Task: estimate the r2SCAN+rVV10 result for Y in place of Hf paired with a vacancy of O at the 180° domain wall on (010) in polar orthorhombic (Pca21) HfO2 (with the tetragonal pattern reversed and the polar layers in register, which is locally Pbca, charge +1, defect at (0, 0, 0) and (0.25, -0.25, 0.25) of the non-polar parent's cell, 3-fold O site, one defect per 53 Å² of wall).
Answer: smallest Y bond length, most stable domain-wall configuration 2.12 Å, Q_B(Y), lowest-energy site at the wall 2.22 e, minimum Y bond length in the lower-energy domain 2.11 Å and Bader charge on Y in the energetically favoured domain 2.22 e